Calculated properties

| Formula | Case | Functional | Remark | Result |
|---|---|---|---|---|
| nitrogen substituting for oxygen near the interface of amorphous Al2O3 on amorphous InGaZnO4 | 2.7 Å into the a-InGaZnO4 from interface 2 | HSE06 | one site in one model; one charge is only metastable; the glass itself may hold the carrier; the defect moves or rebonds away from this site; a nearby site is lower; a lower state of another sort isn't counted; includes a wider rearrangement of the stack; an unsure charge correction; this method missed its lab check | E_t − E_v (+4/+3), a-InGaZnO4 2.92 eV |
| N-for-O substitution near the interface of a-SiO2 capping a-InGaZnO4 (model 2) | 3.5 Å into the a-InGaZnO4 from interface 1 | TASK | one site in one model; a metastable level in HSE06; the defect moves or rebonds away from this site; an unsure charge correction; the same calculation in HSE06 missed its lab check | E_t − E_v (+7/+6), a-InGaZnO4 1.19 eV |